First-principles data

When an S vacancy with added 2 F (charge -1; spin moment 1 μB; 0.7 Å into the monolayer MoS2 from the interface; nearest its centre are F at 1.6 Å, S at 2.0 Å and O at 2.1 Å) in a stack of amorphous SiO2 film on a monolayer of MoS2 is calculated with PBEsol on HSE06+D3(BJ) geometries (remark: atoms' shifts narrowly missed their lab check; one small model of the interface; includes a wider rearrangement of the stack; atoms move off their sites), the initial-state Mo 3d BE with the defect minus that without it, for one atom 3.2 Å from the defect center is -0.06 eV, the initial-state S 2p BE with the defect minus that without it, for one atom 4.0 Å from the defect center is -0.28 eV, the initial-state Mo 3d BE with the defect minus that without it, for one atom 4.1 Å from the defect center is -0.73 eV, the initial-state S 2p BE shift due to the defect for the atom with the lower of 2 distinct values 4.1 Å from its center is -0.46 eV, the initial-state ΔBE(S 2p) due to the defect (single atom, higher ΔBE of 2 site types 4.1 Å from defect center) is -0.37 eV and the initial-state Mo 3d BE with the defect minus that without it, for one atom 4.6 Å from the defect center is -0.33 eV.